Within RPBE, Ru (ruthenium metal) [#225] (relaxed [111] tensile loading at a fixed hydrostatic pressure of 4 GPa, with the pressurized crystal as the stress and strain reference) (remark: past the first instability in r2SCAN) is found to have a true stress in tension at 5% strain of 24.5 GPa, a true stress in tension at 7.5% strain of 33.4 GPa, a true stress in tension at 10% strain of 40.2 GPa, a true stress in tension at 12.5% strain of 44.9 GPa, a true stress in tension at 15% strain of 47.8 GPa and a true stress in tension at 17.5% strain of 49.2 GPa.

Within DFT-r2SCAN, an ordered substitutional alloy with Sb occupying 1/16 of the Mo sites in Mo (molybdenum) [#229] (neutral Mo15Sb supercell, space group Pm-3m, uniaxial tension along [100], transverse stresses relaxed) is found to have a true stress in tension at 1% strain of 3.16 GPa, a true stress in tension at 2.5% strain of 7.55 GPa, a true stress in tension at 5% strain of 13.9 GPa, a true stress in tension at 7.5% strain of 18.9 GPa, a true stress in tension at 10% strain of 22.3 GPa and a true stress in tension at 12.5% strain of 23.9 GPa.

An ordered substitutional alloy with S occupying 1/16 of the Cu sites in Cu (copper) [#225] (Cu15S (neutral, Im-3m), loaded in tension along [110] with the transverse and shear stresses relaxed) was studied in DFT-PBEsol, where its true stress in tension at 1% strain equals 1.21 GPa, its true stress in tension at 2.5% strain equals 2.59 GPa, its true stress in tension at 5% strain equals 4.04 GPa, its true stress in tension at 6.2% strain equals 4.32 GPa, its true stress in tension at 7.5% strain equals 4.48 GPa and its true stress in tension at 8.8% strain equals 4.45 GPa.

Within DFT-PBEsol, PtAl2 (platinum dialuminide) [#225] (fluorite structure, [100] tension superimposed on a constant hydrostatic tension of 2 GPa, other stress components relaxed, stress and strain relative to the hydrostatic state) (remark: past the first instability in r2SCAN) is found to have a true stress in tension at 55% strain of 35.9 GPa, a true stress in tension at 57.5% strain of 35.6 GPa and a true stress in tension at 60% strain of 35.0 GPa.

Within DFT-PBEsol, RuSi [Pm-3m] (under a constant hydrostatic tension of 2 GPa, in tension along [111], other stresses relaxed, stress and strain counted from the hydrostatic state) (remark: past the first instability in r2SCAN) is found to have a true stress in tension at 7.5% strain of 13.3 GPa, a true stress in tension at 10% strain of 16.1 GPa, a true stress in tension at 12.5% strain of 18.2 GPa, a true stress in tension at 15% strain of 19.4 GPa, a true stress in tension at 17.5% strain of 20.2 GPa and a true stress in tension at 20% strain of 20.6 GPa.